r²SCAN+D3(BJ) gives Cd5HgS4Se2 [C2] a bulk modulus of 22 GPa.

PET-OMat-S (machine-learned potential) gives AlWCN [P3m1] a bulk modulus of 208 GPa.

PET-OMat-S (machine-learned potential) gives MgLaZn [P-62m] a bulk modulus of 41 GPa.

PBEsol gives AuCu2Sn [Amm2] a bulk modulus of 120 GPa.

HSE06+D3(BJ) gives Y4Sb2S3 [P-3m1] a bulk modulus of 48 GPa.

PET-OMat-S (machine-learned potential) gives MoNi2Al3 [P4/mmm] a bulk modulus of 169 GPa.

PET-OMat-S (machine-learned potential) gives Ba2Zn [Amm2] (remark: doubtful: it relaxed to a cell whose proportions differ from the given one's by over 8%) a bulk modulus of 11 GPa.

PBEsol predicts that CdAlInGeSbAs3 [P1] has a bulk modulus of 57 GPa.

PBEsol gives Cu2CdGeS2Te2 [C2] a bulk modulus of 65 GPa.

SevenNet-l3i5 (machine-learned potential) predicts that ordered SnS0.2Te0.8 [C2/m] has a bulk modulus of 41 GPa.

SevenNet-l3i5 (machine-learned potential) predicts that Ti4CoIrAl4 [P-1] has a bulk modulus of 141 GPa.

PET-MAD-S 1.6 (machine-learned potential) gives HfCu3SeS3 [R3m] a bulk modulus of 33 GPa.